DFT results

At the r2SCAN+rVV10 level, AgFeMo2O8 [P2/c, no. 13] shows a magnetic moment of 0.0 μB/atom.

At the derived from r2SCAN, and from the RPA on the lowest face (on RPBE's orbitals, with r2SCAN's relaxation) level, AuO2Y [R-3m, no. 166] shows a Griffith toughness by the RPA of 0.369 MPa √m.

At the r2SCAN+rVV10 level, a NiAs-type AsCo(10-11) slab shows a surface energy of 1.5 J/m2.

According to the study of a defect in HSE06 (with r2SCAN+rVV10's lattice and size correction), the Ge(Se) defect in ordered W0.75Mo0.25Se2 [P-6m2, no. 187] has a defect's acceptor level by HSE06, above the valence-band top of 0.46 eV and a defect's deepest level by HSE06, from the nearer band edge of 0.46 eV.

According to HSE06, AlITe [P2_1/c, no. 14] has a computed band gap of 3.2 eV.

At the r2SCAN+rVV10 level, the (10-1) surface of AlV3O9 [C2/c] (remark: from the mean of two faces 0.4 eV apart; about 1.1 eV less on a face of like energy) shows a semilocal electron affinity of 6.76 eV and a semilocal ionisation energy of 9.49 eV.

According to r²SCAN, a RuSi3Th(1 0 1) slab [I4mm, no. 107] has a surface energy of 1.7 J/m2.

At the r²SCAN level, CaN5Zr4 [I4/m, no. 87] shows a magnetic moment of 0.0 μB/atom.

According to the study of a defect in DD-RSH-CAM (with r2SCAN's lattice and size correction), the Cu(Al) defect in Al4O11Y4 [P1, no. 1] has a defect's acceptor level by DD-RSH-CAM, above the valence-band top of 0.24 eV and a defect's deepest level by DD-RSH-CAM, from the nearer band edge of 1.26 eV.

According to band alignment in G0W0 (on r2SCAN's bands), the (131) surface of Bi2TeO6 [Cmce] (remark: about 1.6 eV more on a face of like energy; the crystal distorts in a learned potential) has a limiting margin for splitting neutral water by G0W0 at the most stable face of -0.62 eV.

According to r²SCAN, a La2O4Zn(1 0 0) slab [Cmce, no. 64] (remark: may be polar) has a surface energy of 2.0 J/m2.

At the r2SCAN+rVV10 level, a Ca2CdSe5Zn2(1 0 0) slab [I-4m2, no. 119] shows a surface energy of 0.5 J/m2.